[r²SCAN] CrCmOS2 in C2/m: ⟨V_Bader⟩(Cr) = 9.4 Å3, ⟨V_Bader⟩(Cm) = 17.4 Å3, ⟨V_Bader⟩(O) = 11.4 Å3, ⟨V_Bader⟩(S) = 22.2 Å3
[r2SCAN+rVV10] MnLa3S6 in Cmc21: DOS(E_F) = 0.23 per eV per atom